crystal, space group, method, ⟨ε2^inter⟩ (800–2500 nm)
AuTi₆C₄, Cmcm, DFT (r2SCAN), 34
Zr2RuAl3, P63/mmc, DFT (r2SCAN), 36
Au₃Ir₂Ti₃, P6̄2m, DFT (r2SCAN), 41
Hf2InN, R3m, DFT (r2SCAN), 23
Ru₃CrV₂, Cmmm, DFT (r2SCAN), 52
Ir₅La₂Ge₄, Fmmm, DFT (r2SCAN), 26
TaNi4P2, P42/mnm, DFT (r2SCAN), 46
Sn₄Pt₄Sc₃, Immm, DFT (r2SCAN), 21